DFT results

Q: What does r²SCAN+rVV10 give for orthorhombic Y3AlSe2 (Immm, no. 71)?
A: The density of states at the Fermi level is 0.20 per eV per atom.

Q: What does r2SCAN give for ζ-V4C3?
A: The density of states at the Fermi level is 0.42 per eV per atom.

Task: estimate the r2SCAN result for orthorhombic NiZr6N4 (Cmcm, no. 63).
Answer: density of states at the Fermi level 0.45 per eV per atom

Task: estimate the r2SCAN result for TiCu4ZnGa2 (P4/mmm).
Answer: density of states at the Fermi level 0.32 per eV per atom

Q: What does r²SCAN+rVV10 give for monoclinic Pu3Br7F (Cm, no. 8)?
A: The density of states at the Fermi level is 0.72 per eV per atom.

Q: What does r2SCAN give for monoclinic Zr8Co2Rh (C2/m, no. 12)?
A: The density of states at the Fermi level is 0.65 per eV per atom.

Q: What does r²SCAN+rVV10 give for monoclinic MnZrTe4 (P2/m, no. 10)?
A: The density of states at the Fermi level is 0.46 per eV per atom.

Task: estimate the r2SCAN result for monoclinic Ba2PtIn2 (C2/m, no. 12).
Answer: density of states at the Fermi level 0.70 per eV per atom

Q: What does r2SCAN give for cubic Sm4MgRh (F-43m, no. 216)?
A: The density of states at the Fermi level is 0.70 per eV per atom.

Q: What does r2SCAN give for orthorhombic Sc2CoB6 (Pbam, no. 55)?
A: The density of states at the Fermi level is 0.24 per eV per atom.

Q: What does r2SCAN give for cubic Zn2In (Fd-3m, no. 227)?
A: The density of states at the Fermi level is 0.34 per eV per atom.

Task: estimate the r²SCAN+rVV10 result for tetragonal Ta2Te (P4/nmm, no. 129).
Answer: density of states at the Fermi level 0.82 per eV per atom

Task: estimate the r2SCAN result for tetragonal La2CoInSn (P4/mmm, no. 123).
Answer: density of states at the Fermi level 0.58 per eV per atom

Q: What does r2SCAN give for triclinic Cu2Au13 (P-1, no. 2)?
A: The density of states at the Fermi level is 0.26 per eV per atom.

Q: What does r²SCAN+rVV10 give for trigonal SiBiP (P3m1, no. 156)?
A: The density of states at the Fermi level is 0.15 per eV per atom.

Task: estimate the r2SCAN result for Ta2Cr3Al (R-3m).
Answer: density of states at the Fermi level 0.56 per eV per atom

Q: What does r2SCAN give for orthorhombic CaLaPdAu (Amm2, no. 38)?
A: The density of states at the Fermi level is 0.64 per eV per atom.

Q: What does r²SCAN+U give for triclinic Cs3KPu2Br9 (P-1, no. 2)?
A: The density of states at the Fermi level is 0.47 per eV per atom.

Task: estimate the r2SCAN result for tetragonal Ir2MnAl (P4/mmm, no. 123).
Answer: density of states at the Fermi level 0.33 per eV per atom

Task: estimate the r2SCAN result for cubic Y4ZnAl12 (Im-3m, no. 229).
Answer: density of states at the Fermi level 0.38 per eV per atom

Task: estimate the r2SCAN result for tetragonal BaPtIn2Sn (I4mm, no. 107).
Answer: density of states at the Fermi level 0.42 per eV per atom

Task: estimate the r2SCAN result for tetragonal Hf2ZrPt2 (P4/mbm, no. 127).
Answer: density of states at the Fermi level 0.88 per eV per atom

Task: estimate the r2SCAN result for Pd6GaAl (P4/mmm).
Answer: density of states at the Fermi level 0.77 per eV per atom

Q: What does r2SCAN give for hexagonal GdRh3 (P63/mmc, no. 194)?
A: The density of states at the Fermi level is 0.83 per eV per atom.

Task: estimate the r2SCAN result for tetragonal Ni3Cu (I4/mmm, no. 139).
Answer: density of states at the Fermi level 0.85 per eV per atom

Q: What does r2SCAN give for monoclinic La2W2Si2C (C2/m, no. 12)?
A: The density of states at the Fermi level is 0.25 per eV per atom.

Task: estimate the r²SCAN+rVV10 result for monoclinic Y4AsTeSe2 (P2/m, no. 10).
Answer: density of states at the Fermi level 0.38 per eV per atom

Task: estimate the r2SCAN result for tetragonal Y2TiRh4Ge3 (P-4m2, no. 115).
Answer: density of states at the Fermi level 0.50 per eV per atom

Q: What does r2SCAN give for tetragonal BaIn2Ga2 (I4/mmm, no. 139)?
A: The density of states at the Fermi level is 0.19 per eV per atom.

Task: estimate the r2SCAN result for Y2Pt4Zn5 (Fmmm).
Answer: density of states at the Fermi level 0.35 per eV per atom

Q: What does r2SCAN give for FrLiAmO3 (Cmcm)?
A: The density of states at the Fermi level is 0.26 per eV per atom.

Task: estimate the r2SCAN result for Ba3Ag2Zn4 (C2/m).
Answer: density of states at the Fermi level 0.63 per eV per atom